- ferroelectric o-phase (Pca21) Hf0.5Zr0.5O2 (001) layer between two grounded W (110) contacts, 8 cation planes thick, ordered alloy, bcc W strained to fit the film, abrupt single-domain model, polarization counted from cubic fluorite, with La in place of all the outermost cations and 1/2 O removed for each outermost cation at its top interface: PBEsol on r²SCAN+rVV10 geometries (remark: not checked against measurements) up-minus-down polarization difference in n-type SBH, averaged over both electrodes -0.51 eV, ΔE (Pup state minus P_down state) -0.28 J/m^2
- tetragonal (P42/nmc) ZrO2 with Sc on 6.25% of the cation sites and Ta on 6.25% of the cation sites, stress-free, one quasi-random Zr28Sc2Ta2O64 cell: r²SCAN+rVV10 (remark: not checked against measurements) average ion-clamped dielectric constant ε∞ 5.11
- decomposition of surface-bound NH2NH to surface-bound NHNH and hydrogen adatom on Mo(321): harmonic transition-state theory on rev-vdW-DF2 (remark: this method missed its lab check on barriers) log10(k1/s⁻¹), forward step, T = 200 °C 6.8, log10(k1/s⁻¹), forward step, T = 300 °C 8.0, log10(k1/s⁻¹), forward step, T = 400 °C 8.8, log10 of the reverse rate coefficient in s⁻¹ per surface site at 300 °C, for unit coverages of the reacting species -0.3
- inverse spinel SnZn2O4 [P4122], Br incorporated on the O sublattice, at the 8d position surrounded by 3 Zn and 1 Sn atoms at 2.04 Å on average, taking μ from the elemental phases: r²SCAN with HSE06 band edges (remark: not converged with the cell's size; not checked against measurements) formation energy for EF in the middle of the band gap 2.20 eV, equilibrium charge state for a mid-gap Fermi level 1 e
- amorphous indium gallium zinc oxide with an atomic ratio of In:Ga:Zn = 1:3:2, O atom (bonded to 2 Ga and 1 Zn; 2.99 Å from the defect) at an O vacancy holding one H (charge +1; as H on metal; the missing O was bonded to 1 Ga and 3 Zn; nearest metals Ga at 1.7 Å, Zn at 2.1 Å, Zn at 2.1 Å, Zn at 2.3 Å and Ga at 3.0 Å): r2SCAN meta-GGA (remark: not checked against measurements; a learned potential made the glass; without the cell's charged background, about 0.2 eV higher per unit of positive charge; with the core hole its sign may differ) initial-state O 1s binding energy relative to the average for oxygen in the defect-free film -0.23 eV, initial-state oxygen 1s core-electron binding energy minus that of the same atom without the defect 0.19 eV
- gas-phase reaction Al(CH2CHCH2)(CH3)2 → Al(CH3) + CH3CH2CHCH2: transition-state theory on ωB97M(2)//PBE0-D3(BJ) with Lindemann falloff (remark: the same calculation in ωB97M-V missed its lab check on main-group rates) lg(k/s⁻¹) at 300 °C in 100 Pa of N2 -11.1
- diamond-cubic Ge, N-vacancy complex, total magnetization (μB): 1 for q = 0, 0 for q = -1: HSE06 hybrid DFT (remark: the spin is unsure; depends on the cell's size; such values missed their lab check) ΔE_rel at q = 0, initial geometry q = -1 0.11 eV, Huang-Rhys parameter for charge state 0, from the relaxed geometry of charge state -1 9.6, ħω_eff, charge state q = 0, along the 0/-1 configuration coordinate 11 meV, ΔE_rel at q = -1, initial geometry q = 0 0.16 eV, Huang-Rhys parameter for charge state -1, from the relaxed geometry of charge state 0 13, ħω_eff, charge state q = -1, along the 0/-1 configuration coordinate 13 meV
- inward migration of hydrogen at the Al/Ir-terminated (110) surface of IrAl, the most weakly bound atom of an adsorbed layer of 9.8 H atoms/nm² (5 per cell), with the others left on the surface, from its most stable site up to 2.15 Å deep to that 2.15 to 4.3 Å deep, no tunneling: rev-vdW-DF2 + harmonic transition-state theory (remark: not checked against measurements) log₁₀[k(200 °C)/s⁻¹] 5.1, log₁₀[k(300 °C)/s⁻¹] 6.5, log₁₀[k(400 °C)/s⁻¹] 7.5
- amorphous InGaZnO4 of low density (5.53 g/cm³), O atom (bonded to 2 In and 1 Zn at 1.93 to 2.05 Å), defect-free, quenched sample 7: HSE06 on r²SCAN geometries (remark: such values missed their lab check; a learned potential made the glass) oxygen-17 quadrupolar coupling C_Q 5.95 MHz
- amorphous gallium zinc oxide with an atomic Ga:Zn ratio of 1:2, O atom (bonded to 1 Ga and 2 Zn; to 2 Ga and 2 Zn without the defect; 3.09 Å from the defect) at interstitial H (charge -1; as H on metal; nearest metals Zn at 1.6 Å, Zn at 1.8 Å, Ga at 2.8 Å, Ga at 2.9 Å and Ga at 3.1 Å): r2SCAN meta-GGA (remark: such values missed their lab check; a learned potential made the glass; usually not the lowest form at this charge) oxygen-17 quadrupolar coupling C_Q -3.33 MHz, asymmetry parameter η of the electric field gradient tensor 0.24
- clean Co(0001) single-crystal surface, ordered monolayer of the sulfonic acid C12H26O3S (R-SO3H → RSO3* + ½ H2, R = dodecyl): BEEF-vdW on rev-vdW-DF2 geometries (remark: this kind of calculation missed its lab check) molecular areal density of lowest energy per molecule (candidates 3.17, 3.81 and 4.76) 3.17 molecules/nm²
- amorphous indium gallium zinc oxide with an atomic ratio of In:Ga:Zn = 1:1:4, Zn atom (bonded to 4 O at 1.94 to 2.14 Å), quenched, defect-free, sample ID 2: r2SCAN meta-GGA (remark: such values missed their lab check; a learned potential made the glass) C_Q(⁶⁷Zn) 33.2 MHz, asymmetry parameter η of the electric field gradient tensor 0.40
- wurtzite AlN alloyed with B at 16.7% of the cation sites, (0001) film, εxx = εyy = 0%, single SQS cell (Al40B8N48): r²SCAN+rVV10 volumetric mass density 3.329 g/cm^3, effective polar phonon frequency perpendicular to c 660 1/cm, effective IR-active phonon frequency for E ∥ c 616 1/cm
- Zn2SiO4 with an amorphous structure, reaction Si-O + HF → Si-F + H-O of one molecule with one Si-O bond, at one 1.6 Å bond chosen for a low-energy saddle point, where the Si under attack has 4 O neighbours and the leaving O has 1 Si and 1 Zn, its other bond lying at 109° to this one: rev-vdW-DF2 on r²SCAN+rVV10 geometries (remark: barely checked against measurements; a learned potential made the glass; other bonds change too; probably about 0.2 eV too low, to judge by coupled cluster on molecules; the search is unsure in glasses with a metal; the molecule is no longer intact at the start; a higher saddle may lie on the way) activation energy relative to the molecule's lowest-energy state next to the bond 0.44 eV
- TiN(111)/o-Hf0.5Zr0.5O2/TiN(111) capacitor, N atom (bonded to 6 Ti at 2.13 to 2.16 Å; 3.0 Å from the defect's centre; 3.5 Å into the electrode from the electrode's outer plane that the polarization points towards) at an N vacancy (3.5 Å into the electrode from the electrode's outer plane that the polarization points towards) in a stack: PBEsol ΔSCF on r²SCAN geometries (remark: atoms' shifts narrowly missed their lab check; one small model of the interface; the stack's own moments are left out) binding energy of the nitrogen 1s core level from the Fermi energy, calibrated using one experimental line 397.39 eV, ΔEB(N 1s) relative to the electrode-interior average without the defect 0.07 eV, initial-state N 1s CLS vs. the mean electrode-interior line without the defect 0.05 eV, contribution of final-state effects to the nitrogen 1s XPS shift from the mean peak position inside the electrode of the defect-free system 0.02 eV
- Ga-doped rutile TiO2 with 2 Ga replacing Ti and 1 O vacancy per 8 formula units, lowest-energy config. found, film: (110), biaxial strain: +2%, SG P1, axes: ideal rutile with a ≤ b, single domain, const. strain, T = 0 K: DFT-LDA (remark: the same calculation in r2SCAN+rVV10 missed its lab check; for one orientation of the dopants; the cell is polar, so this may be a frozen ferroelectric's response; r2SCAN+rVV10 missed a lab check of how strain shifts anatase's soft mode; undoped rutile TiO2 comes out much too soft) out-of-plane induced polarization at 1 MV/cm (softer sense) 4.43 μC/cm², capacitive energy density at 1 MV/cm (E ⊥ film plane, softer bias direction) 2.19 J/cm³
- reaction NH3* + O* → NH2* + OH* on Al-terminated Al3Ti(110): harmonic transition-state theory on optB88-vdW//rev-vdW-DF2 (remark: the same calculation in rev-vdW-DF2 missed its lab check on barriers; the barrier may be too low, as DFT didn't follow the whole path) log10 of the forward rate constant in s⁻¹ at 200 °C, per site at unit coverages 1.5, log10 of the forward rate constant in s⁻¹ at 300 °C, per site at unit coverages 3.2, log10 of the forward rate constant in s⁻¹ at 400 °C, per site at unit coverages 4.4, log10 of the reverse rate coefficient in s⁻¹ per surface site at 300 °C, for unit coverages of the reacting species 7.4
- free-standing (010) slab of polar orthorhombic (Pca21) HfO2 with 4 cation layers, unpassivated film, lattice optimized in the film plane, pre-relaxation areas, c is the polar axis: r²SCAN+rVV10 (remark: this method missed its lab check) cation interlayer relaxation Δd_1,2 vs. bulk (counted from the surface inward, top and bottom averaged) -4.0 %, cation interlayer relaxation Δd_2,3 vs. bulk (counted from the surface inward, top and bottom averaged) 0.3 %
- wurtzite GaN [P63mc], Ge on Ga's site next to interstitial H, net spin 1 μB at charge +1 and 0 μB at charge 0, in a metastable form at charge 0: r2SCAN meta-GGA (remark: one charge is never the lowest (negative U); the pair isn't bound at some charges; this method missed its lab check) donor level (+/0) above Ev 1.92 eV, donor level (+/0) below Ec 0.45 eV
- Al2O3 on (001)-oriented Ge, Al atom (bonded to 4 O at 1.72 to 1.78 Å; 5.6 Å into the amorphous Al2O3 from the interface) in a stack: r²SCAN ΔSCF on HSE06 geometries (remark: atoms' shifts narrowly missed their lab check; one small model of the interface; the frozen core made Al's shifts 12% off in test molecules) core-level shift (CLS) of Al 2p from its mean binding energy at interior sites of the amorphous Al2O3 -0.53 eV
- Cu native-oxide surrogate, Cu2O(100) with 5.6 bridging OH per square nanometer, reaction O-H* + HfCpCl3 → O-HfCl3* + CpH (HfCpCl3 = trichloro(cyclopentadienyl)hafnium), 1.43 nm² periodic slab model: r²SCAN+rVV10 (remark: this method missed its lab check on barriers; includes a rearrangement of the surface) activation barrier from the adsorbed state 1.04 eV
- bare TiN(100), reaction WCl5 → WCl4* + Cl* at a full inhibitor layer of acetylacetone (enol) (bound by Hacac → C5H7O2* + ½ H2; 3.4 per nm²), 1.78 nm² cell: r²SCAN+rVV10 (remark: not checked against measurements) ETS − E(separated reactants) -0.22 eV, transition-state energy difference between the inhibited and uninhibited surfaces (inhibited − uninhibited, each at its best site) 4.67 eV, reaction energy to the adsorbed products, relative to the separated reactants -0.99 eV
- SiI2N(C(CH3)(NCH(CH3)2))(CH(CH3)2)* → SiIN(C(CH3)(NCH(CH3)2))(CH(CH3)2)* + I* on Si-terminated CoSi2(111): RPBE//rev-vdW-DF2 (remark: not checked against measurements) ΔrE for separately adsorbed species -0.79 eV
- amorphous indium gallium oxide with an atomic In:Ga ratio of 1:1, In atom (neighbours O at 2.09, 2.09, 2.10, 2.13 and 2.15 Å; nearest metal Ga at 3.20 Å; 2.33 Å from the defect) at an O vacancy (charge +2; the missing O was bonded to 3 In and 1 Ga; nearest metals Ga at 2.0 Å, In at 2.3 Å, In at 2.5 Å, In at 2.7 Å and In at 3.3 Å): HSE06 on r²SCAN geometries (remark: such values missed their lab check, which had only other elements; a learned potential made the glass) C_Q(¹¹⁵In) 317 MHz, asymmetry parameter η of the electric field gradient tensor 0.53
- 1H-WSe2 monolayer, free-standing, with one top-side Se point vacancy and one Ru atom: rev-vdW-DF2 on r²SCAN+rVV10 geometries (remark: the same calculation in r2SCAN+rVV10 missed its lab check) binding strength at the deepest site, measured from the isolated atom (positive if bound) 5.12 eV, saddle-point energy for permeation relative to the free atom -1.92 eV, relative energy of the deepest site (zero: adatom on pristine sheet) -2.61 eV, energy relative to an adatom on the pristine sheet at the transition state for passing through 0.59 eV
- HfBr4 on the (0001) face of β-Si3N4 with surface densities of 6.0 nm⁻² F and 6.0 nm⁻² NH, coverage 0.67 × 10¹⁴ cm⁻², molecular state: r²SCAN+rVV10 deformation energy of the substrate 0.06 eV, molecular deformation energy on adsorption 0.20 eV, interaction term of the adsorption energy, with adsorbate and surface in their deformed geometries -0.90 eV, change in nonlocal dispersion energy on adsorption -0.45 eV, ΔZPE of adsorption 0.01 eV, highest harmonic vibrational frequency of the adsorbate 271 1/cm
- NbAs [I41md], freestanding [100]-oriented nanowire, 0.62 nm in diameter,, 6 atoms per unit cell, composition Nb3As3, T = 300 K, transport along the wire axis: PBEsol on rescaled r²SCAN geometries (remark: not checked against measurements) ballistic Landauer conductance 5.00 G₀, Sharvin conductance per unit area 1.28 ×10¹⁵ S/m², (G_bal/A)/(G_bal/A)_bulk 23.6, conductivity relative to bulk at the same constant relaxation time 25.7
- NH_ads → H_ads + N_ads step on Si-terminated TiSi2(111) with the C54 structure: harmonic transition-state theory on r²SCAN+rVV10//rev-vdW-DF2 (remark: the same calculation in rev-vdW-DF2 missed its lab check on barriers) log10(k1/s⁻¹), forward step, T = 200 °C 1.0, log10(k1/s⁻¹), forward step, T = 300 °C 3.2, log10(k1/s⁻¹), forward step, T = 400 °C 4.7, log10 of the reverse rate coefficient in s⁻¹ per surface site at 300 °C, for unit coverages of the reacting species 0.9
- free-standing (010) slab of nonpolar orthorhombic (Pbcn) Hf0.5Zr0.5O2 with 5 cation layers, pristine surface, alternating planes of hafnium and zirconium, indexed using lattice parameters 4.9, 5.7 and 5.2 Å: r²SCAN+rVV10 (remark: not checked against measurements) mean bond distance from O to its 2 nearest-neighbor cations at the surface where the vacuum level is higher 2.02 Å, average Bader charge of O bonded to 2 cations at the surface with the higher vacuum level -1.28 e, mean bond distance from O to its 3 nearest-neighbor cations at the surface where the vacuum level is higher 2.09 Å, average Bader charge of O bonded to 3 cations at the surface with the higher vacuum level -1.32 e
- β-Ga2O3 [C2/m], Ga vacancy, Ga site, CN = 4 (O), d_avg = 1.84 Å, M = 3 μB (q = +2), 2 μB (q = +1): DD-r²SCAN (remark: the same atoms are lower as another defect; the spin is unsure; from an extrapolated curve; such barriers missed their lab check, and real ones can be far lower) electron capture barrier Eb (classical, CCD, initial charge state q = +2) 1.19 eV
- diamond cubic Si [Fd-3m], Sn on Si's site next to interstitial Si, charge +1, spin 1/2, about Cs symmetry, nucleus: Si with 3 Si at 2.33 to 2.34 Å and 1 Sn at 2.53 Å, 4.7 Å from the atom with the most spin: r²SCAN on HSE06 geometries (remark: this charge is never the stable one) N↑ − N↓ in the atom's Voronoi cell 0.019 electrons
- gaseous tricarbonyl(methylcyclopentadienyl)manganese (Mn(MeCp)(CO)3), C atom (bonded to H, 2 C and Mn; C-C 1.42 to 1.43 Å, C-Mn 2.14 Å; one of 2 alike), single molecule in vacuum: HSE06 ΔSCF on r²SCAN+rVV10 geometries (remark: its lab check passed, but lacked some of these elements) C 1s core-electron binding energy (CEBE) relative to vacuum after calibration to a single measured line 290.70 eV, ΔBE(C 1s) vs. gas-phase CH4 (reference C bonded to 4 H) -0.14 eV